{"compound": "WCr", "space_group": "No. 221", "method": "vdW-DF-cx", "remark": "doubtful: it includes the strain energy of another functional's geometry", "mixing energy relative to Cr and W in the Im-3m structure [meV/atom]": 28.50}